Computed values

## pristine bixbyite In2O3(111) surface, ligand transfer O* + Hhfac → O-H* + hfac*, which hands hfac to a top In atom (originally bonded to 5 O), surface area of 1.78 nm² per cell
r2SCAN+rVV10 results
length of the O–In bond formed in the reaction, in the product geometry: 2.36 Å
length of the H–O bond formed in the reaction, in the product geometry: 0.97 Å